{"compound": "Br-doped In2O3 (Ia-3, 4.17% of O sites substituted, 1.9×10²¹ cm⁻³)", "system": "without spin-orbit coupling, periodic arrangement of neutral dopant atoms, undoped bulk r2SCAN cell dimensions", "method": "LAK on r²SCAN geometries", "remark": "the same calculation in HSE06 missed its lab check", "Fermi level above the valence band edge [eV]": 3.617, "rise of the absorption edge [eV]": 1.728, "optical effective mass of the electrons [m_e]": 0.467, "unscreened plasma energy [eV]": 2.37}
{"compound": "Pb-doped In2O3 (Ia-3, 4.8×10²⁰ cm⁻³, 1.56% of In sites substituted)", "system": "neutral dopant in a periodic supercell, site coordinated by 6 O, undoped r2SCAN lattice parameters, site symmetry 2, without SOC", "method": "LAK on r²SCAN geometries", "remark": "the same calculation in HSE06 missed its lab check; another form is close in energy, and other methods may prefer it; the Fermi level is uncertain", "Fermi level above the valence band edge [eV]": 2.445, "rise of the absorption edge [eV]": 0.536}
{"compound": "InGaZnO4 (R3m) with Ge on 4% of the Zn sites (4.9×10²⁰ cm⁻³)", "system": "crystal with Ga and Zn in separate layers, periodic array of neutral dopants, at the undoped r2SCAN lattice, no spin-orbit coupling", "method": "TASK on r²SCAN geometries", "remark": "the same calculation in HSE06 missed its lab check", "Fermi level above the valence band edge [eV]": 3.645, "rise of the absorption edge [eV]": 0.983, "optical effective mass of the electrons [m_e]": 0.397, "unscreened plasma energy [eV]": 1.85}